First-principles data

Task: estimate the ωB97M-V/SMD//B3LYP-D4 result for the aqueous cleavage of the Si-H bond of SiH2(NH2)-H (a cluster model of hydrogen-rich nitride or polysilazane) by F⁻ (3 additional explicit water molecules, 1 M etchant, associative mechanism) (remark: this method missed its lab check).
Answer: electronic energy ΔE of the third reaction intermediate (adduct) measured from the separated reactants -51.3 kJ mol⁻¹, E_el(TS4, Si–H cleavage) − E_el(separated reactants) 3.7 kJ mol⁻¹, electronic energy of the fourth intermediate relative to the separated reactants (with the bond broken and a new group on the center) -32.3 kJ/mol, electronic energy of the fifth transition state relative to the separated reactants (2 H transfers) -16.3 kJ/mol and relative electronic energy of the product complex (separated reactants set to zero) -98.2 kJ mol⁻¹

Q: What does ωB97M-V/SMD//B3LYP-D4 give for the aqueous cleavage of the Si-P bond of SiF3-PH2 (a cluster model of phosphorus-doped silicon) by HF (3 additional explicit water molecules, 1 M etchant, associative mechanism) (remark: this method missed its lab check)?
A: The electronic energy ΔE of the third reaction intermediate (adduct) measured from the separated reactants is -115.3 kJ mol⁻¹, the electronic energy of the fourth transition state relative to the separated reactants (Si-P breaks and H transfer) is -105.5 kJ/mol and the relative electronic energy of the product complex (separated reactants set to zero) is -143.1 kJ mol⁻¹.